Simulation summary

Compound & Theory & Electron work function [eV] & ΔE_ordering [meV] & Film stress–thickness product [N/m] & Interface separation work (W_sep) [J m-2] \\
\hline
Mo(100)/CaO/MnO/MgO heterostructure at −1% strain & VASP (PBE+U) & 2.55 & 36.3 & -6.83 & 1.63 \\
Ag(100)/MgO/NiO heterostructure at −0.5% strain & PBE+U & 3.70 & 63.2 & -0.591 & 0.335 \\